[GGA-PBEsol] Ga1 In2 Sb3 (P3m1, #156): softest optical mode frequency at q = 0 (negative if unstable) = 22.84 cm⁻¹
[MACE-MPA-0 (machine-learned potential)] Ba2SrSn3O9 (P-3m1): softest optical mode frequency at q = 0 (negative if unstable) = -91.78 cm⁻¹
[GGA-PBEsol] CaTiO3 (R3m), on the lattice of SrTiO3: softest optical mode frequency at q = 0 (negative if unstable) = -44.68 cm⁻¹
[GGA-PBE] Ge1 Li2 O3 (Cmc21, #36), +1% biaxial strain in the (010) plane: softest optical mode frequency at q = 0 (negative if unstable) = 149.6 cm⁻¹